Simulation summary

Compound & Symmetry & System & Theory & Remark & Specific surface energy [J/m^2] \\
\hline
SiTa$_2$V$_3$ & P6$_3$/mmc, no. 194 & (21$\bar{3}$0) slab & r²SCAN & - & 2.82 \\
Ru$_2$Zr & P6$_3$/mmc, no. 194 & (0001) slab & r²SCAN & - & 2.67 \\
hexagonal Si$_2$Ta & - & (22$\bar{4}$3) slab & r2SCAN+rVV10 & - & 2.50 \\
AlGe$_8$Sb & Imm2, no. 44 & (011) slab & r2SCAN+rVV10 & may be polar & 1.16 \\